Calculated properties

Formula	Space group	Theory	Remark	Energy relative to the I4mm phase [meV atom⁻¹]
hexagonal SnP	P$\bar{6}$m2, No. 187	PBE+D3	doubtful: it includes the strain energy of another functional's geometry	162.5